Computed values

[PBE] monoclinic niobium molybdenum nitride (Nb3Mo2N5) in C2/m, keeping the Nb3Cr2N5 lattice: density of states within about 0.2 eV of the Fermi level = 0.487 states/eV per atom
[r2SCAN] monoclinic platinum palladium silicide (PtPd3Si4) in Pm: density of states within about 0.2 eV of the Fermi level = 0.232 states/eV per atom
[LDA] hexagonal MnFe3 intermetallic in P-6m2: density of states within about 0.2 eV of the Fermi level = 1.164 states/eV per atom, energy relative to the C2/m structure = -86.76 meV/atom
[PBE] trigonal CuGaOS in P3m1: density of states within about 0.2 eV of the Fermi level = 0.293 states/eV per atom, mean Fermi velocity = 3.787 10⁵ m/s